First-principles data

1. the aqueous oxidation of the Ge-Ge bond of GeH2(GeH3)-GeH3 (a cluster model of germanium) by H2O2 with HCl, 3 further explicit waters, etchant at 1 mol/L, its parts already together, one-step oxidation: r2SCAN-D4/SMD//B3LYP-D4 (remark: this method missed its lab check; the change with temperature is unreliable; ωB97M-V's barriers for Ge and SiGe are far above those from measured etch rates) log10 of the Eyring rate per bond in s⁻¹ (80 °C, 1 mol/L of preassociated etchant) -3.7
2. substitutional Ge at a lattice site 2.2 Å below the stepped Rh(211) surface: rev-vdW-DF2 height of Ge above the clean surface's top atoms -2.24 Å, displacement of Ge from the lattice site 0.02 Å, distance from Ge to the nearest Rh 2.57 Å, Bader charge of Ge 0.55 e, largest displacement of a host atom 0.05 Å
3. initially unpassivated copper (110) surface with fluorine adsorbed to an areal density of 8.4 atoms/nm², removal of one surface atom as Cu(g), 0.72 nm² surface cell: rev-vdW-DF2//r2SCAN+rVV10 (remark: not checked against measurements; an upper bound) removal energy (at the easiest site found, with any ligands taken from the surface) 3.81 eV
4. amorphous hydrogenated silicon carbide (a-SiC:H) containing 42 at.% hydrogen (Si40C44H60 model), reaction Si-Si + H2O → Si-OH + H-Si of one molecule with one Si-Si bond, single representative site, bond length 2.4 Å, nearest neighbors 1 H, 1 C and 2 Si for the attacked Si and 3 C and 1 Si for the leaving Si, whose other bonds lie at 89°, 111° and 119° to the breaking bond: r2SCAN+rVV10 (remark: barely checked against measurements; the glass is a bond-switching model; probably about 0.2 eV too low, to judge by coupled cluster on molecules) transition-state energy (relative to the free gas and the empty glass) 2.71 eV, activation barrier (from the molecule's lowest state beside the bond) 3.23 eV